First-principles data

r2SCAN meta-GGA run on CaYPt4Si4 (1 0 0) [P4mm, No. 99] (remark: on the YPt2Si2 side of (100), S next to Y, H to Pt) finished: r2SCAN dissociative adsorption energy of H2S (adjacent fragments) = -1.88 eV
r²SCAN+rVV10 run on DyBiTe [P4/nmm, No. 129] finished: shear modulus of elasticity = 36 GPa, elastic modulus = 91 GPa
r2SCAN meta-GGA run on CaAg4Al2 [I4/mmm, No. 139] finished: enthalpy of formation = -0.2 eV/atom
r²SCAN+rVV10 run on NaSbTe2 (10-17) [R-3m, No. 166] finished: specific surface energy = 0.4 J/m^2
r2SCAN meta-GGA run on Lu5C2Cl9 [P-1, No. 2] finished: incompressibility = 38 GPa
HSE06 hybrid DFT run on ZnSn(BO3)2 [R-3] finished: calculated bandgap energy = 5.2 eV
r2SCAN meta-GGA run on TmBi2O4I [P4/mmm] finished: ρ = 8.87 g/cm^3, E_hull (compound itself excluded from the hull) = -38 meV per atom
r2SCAN meta-GGA run on Sc6Au5Zn [Cmmm, No. 65] finished: shear modulus of elasticity = 40 GPa, elastic modulus = 107 GPa
r2SCAN meta-GGA run on Ti5Te8 (3 1 -2) [C2/m, No. 12] finished: vacuum work function = 4.4 eV
r²SCAN+U run on NdCoB5O10 [P21/c, No. 14] (remark: 4f moments left out; the magnetic order is undecided) finished: total magnetic moment per atom = 0.2 μB/atom
r2SCAN meta-GGA run on In4Se5S [C2/m, No. 12] finished: ρ = 5.74 g/cm^3, E_hull (compound itself excluded from the hull) = 83 meV per atom, energy of cohesion = 3.14 eV/atom
r2SCAN meta-GGA run on V6CoIr [Pm-3], (211) surface finished: vacuum work function = 4.1 eV